First-principles data

With HSE06 hybrid DFT, we obtain for the neutral platinum vacancy (site 2 of 2) in monoclinic Pt6PdNi8 (C2/m, #12) (30-atom cell, μi = μi(pure element)) (remark: doubtful: it includes the strain energy of another functional's geometry) an E_form of 1.0 eV.